Simulation summary

Al2Hf6PN [C2/m, #12] by HSE06 -> calculated band gap 0.00 eV